Simulation summary

Compound; Space group; System; Functional; Remark; Result; lab value
zinc blende cadmium telluride; -; -; r2SCANh; -; calculated band gap 1.64 eV; band gap 1.45 eV (cubic)
TlBaS6I; No. 187; -; SevenNet-0 (machine-learned potential); without LO-TO splitting; top zone-centre optical mode 623 1/cm; -
ZrCo2Sb2; I4/mmm; -; MACE-MPA-0 (machine-learned potential); doubtful: it relaxed to a cell whose proportions differ from the given one's by over 8%; bulk modulus 135 GPa; -
ordered Hg0.5Cd0.5Se0.75Te0.25; No. 6; -1.5% biaxial strain parallel to (100); DFT (r2SCAN); -; "longest Se–X distance (X = first-shell neighbor) 2.688 Å; relative change in the (100) interplanar spacing 1.304 %"; -
NiFeZr4; No. 123; -; DFT-PBEsol; without LO-TO splitting; top zone-centre optical mode 224 1/cm; -
Zn3BeSe2Te2; No. 25; -; hybrid DFT (HSE06); -; calculated smallest direct gap 2.345 eV; -
SnGeSi4; No. 44; under 1 GPa; DFT-PBEsol; -; cell volume per atom 22.3 Å³ per atom; -
AlBAsSb; No. 160; -; DFT-PBEsol; "metallic, and in good metals electrons carry most of the heat; the lattice part leaves out scattering by electrons, so may be too high"; "min. optical phonon freq. at Γ (imag. as negative) 56.07 1/cm; isotropic average of the lattice thermal conductivity tensor at 300 K 7.173 W/(m K); κL (⊥ c, 300 K) 6.840 W/(m K); lattice contribution to the c-axis thermal conductivity at 300 K 7.840 W/(m K); average κL at 300 K (isotopically pure) 7.247 W/(m K)"; -
ordered Mg0.5Cd0.5Se; No. 123; -; SCAN; -; calculated band gap 0.00 eV; -
LiPdBa2; No. 160; -; MVS; -; calculated band gap 0.00 eV; -
ordered Mg0.5Zn0.5Te; No. 115; -; SCAN; doubtful: it includes the strain energy of another functional's geometry; mixing enthalpy with respect to F-43m ZnTe and F-43m MgTe 20.98 meV per atom; -
AlSc2YN4; No. 166; -1.6% biaxial strain parallel to (10-10); DFT (r2SCAN); -; "energy relative to the unstrained structure 8.128 meV per atom; average of the two in-plane principal stresses (tension taken as positive) -7.342 GPa"; -